- amorphous InGaZnO4 cooled from the melt at 270 K/ps, O atom (bonded to 2 In and 1 Ga; 3.17 Å from the defect) at an O vacancy holding one H (charge +1; as H on metal; the missing O was bonded to 2 In and 1 Ga; nearest metals Ga at 1.9 Å, In at 2.3 Å, In at 2.6 Å, Zn at 2.8 Å and In at 3.1 Å): DFT-r2SCAN (remark: such values missed their lab check; a learned potential made the glass) nuclear quadrupole coupling constant C_Q of ¹⁷O 4.40 MHz, electric field gradient asymmetry parameter 0.60